NiSnO<sub>3</sub>(0001) surface in R-3, #148, film 9.2 angstroms in thickness by r2SCAN meta-GGA → largest spin moment on one atom 1.666 μB
YScGe<sub>2</sub>O<sub>7</sub> in C2, #5, neutral vacancy on the oxygen sublattice (VO) (site 3 of 4), relative to the pure elements, supercell of 33 atoms by DFT-LDA (remark: doubtful: it includes the strain energy of another functional's geometry) → formation energy 4.07 eV
hexagonal BaFeO<sub>3</sub>, rhenium on the iron site (ReFe) (site 1 of 2), substitution level 1/6 by HSE06 hybrid DFT → density of states within about 0.4 eV of the Fermi level 0.032 states/eV per atom, spin polarisation near the Fermi level 95.68 %, net spin moment of the cell 23 μB, largest spin moment on one atom 3.999 μB
MoRu6Al5 in Immm, (001) surface, 12.7 Å film by vdW-DF3-opt2 → density of states within about 0.2 eV of the Fermi level 0.656 states/eV per atom
CuGeO<sub>3</sub>, neutral vacancy on the copper sublattice (VCu) in a sheet, 30-atom host supercell by HSE12 (remark: not the ground state) → electron affinity 6.75 eV
TaVFe in Imma, #74 by PET-OMat-S (machine-learned potential) → bulk modulus 196 GPa
La<sub>5</sub>In<sub>3</sub> in I4/mcm, #140 by SOGGA (remark: doubtful: it includes the strain energy of another functional's geometry) → formation energy -0.39 eV/atom
MnCo<sub>2</sub>Sn in Fm-3m, #225 by WC → calculated band gap 0.00 eV
NaLiMnS<sub>2</sub> in P1, #1, neutral lithium on the sodium site (LiNa), 30-atom host supercell by WC → net spin moment of the cell 0.000 μB, largest spin moment on one atom 4.184 μB
2H-NbS<sub>2</sub> in P6<sub>3</sub>/mmc, #194 by HSE06+D3(BJ) → density of states within about 0.4 eV of the Fermi level 0.601 states/eV per atom
Ru<sub>4</sub>Ni<sub>3</sub>(001) surface in C2/m, #12, film 15.2 angstroms in thickness by r²SCAN+rVV10 → work function 4.78 eV
TaSn3S2Se6 in P3m1, neutral Se vacancy (site 1 of 6), 48-atom cell, from the pure elements by DFT-LDA (remark: doubtful: it includes the strain energy of another functional's geometry) → formation energy 2.03 eV
L12 Ni<sub>3</sub>Ge in Pm-3m, #221, ruthenium on the germanium site (RuGe), substitution level 1/8 by GGA-PBEsol → substitution energy 2.50 eV
GaS<sub>2</sub> in P-1, #2, 2D form, 1L by vdW-DF-cx → electron affinity 3.70 eV
Mg<sub>2</sub>Hg<sub>8</sub>S<sub>2</sub>Te<sub>7</sub>Se in Pm, #6 by PET-MAD-S 1.6 (machine-learned potential) → bulk modulus 40 GPa
Ag4SiSe4 in Cm, (010) surface, 17.6 Å film by GGA-PBEsol (remark: doubtful: the gap is so narrow that the bands may be crossed or inverted) → calculated smallest direct gap 0.479 eV
Hf<sub>4</sub>Zr<sub>2</sub>C<sub>3</sub>N<sub>3</sub> in Pmm2, #25, neutral vacancy on the hafnium sublattice (VHf) (site 4 of 4), relative to the pure elements, supercell of 24 atoms by r²SCAN+SOC (remark: doubtful: it includes the strain energy of another functional's geometry) → formation energy 4.75 eV
Zr<sub>3</sub>Ta<sub>2</sub>Ti<sub>3</sub>Si<sub>8</sub> in Pm, #6, neutral vacancy on the titanium sublattice (VTi) (site 2 of 3), relative to the pure elements, supercell of 32 atoms by r²SCAN+SOC (remark: doubtful: it includes the strain energy of another functional's geometry) → formation energy 2.85 eV
BeCdSe<sub>2</sub>(100) surface in Pmn2<sub>1</sub>, #31, film 11.7 angstroms in thickness by GGA-PBEsol → surface energy 0.34 J/m2
YHBrI, neutral H vacancy in a sheet, 36-atom cell by HSE06 hybrid DFT → calculated widest gap near the Fermi level 2.347 eV, calculated gap between filled and empty levels 1.303 eV, net spin moment of the cell 1 μB
HfMo<sub>3</sub>Se<sub>2</sub>Te<sub>6</sub> in P3m1, #156, bromine on the tellurium site (BrTe) (site 6 of 6), substitution level 1/24 by HSE06 hybrid DFT (remark: doubtful: it includes the strain energy of another functional's geometry) → substitution energy -1.19 eV
ordered In<sub>0.2</sub>Al<sub>0.8</sub>Sb(100) surface in I-4m2, #119, film 6.6 angstroms in thickness by HISS+SOC → calculated smallest direct gap 1.010 eV
Sr<sub>2</sub>ZnGa<sub>3</sub>Al<sub>4</sub> in P-4m2, #115, cadmium on the gallium site (CdGa) (4-fold site), substitution level 1/12 by optB86b-vdW (remark: doubtful: it includes the strain energy of another functional's geometry) → substitution energy 0.44 eV
Mn3FeS6 in R-3, Ti substituting for Mn (site 1 of 2), 1 in 9 by BEEF-vdW → density of states within about 0.4 eV of the Fermi level 0.597 states/eV per atom, spin polarisation near the Fermi level -22.63 %, net spin moment of the cell 20.73 μB, largest spin moment on one atom 2.567 μB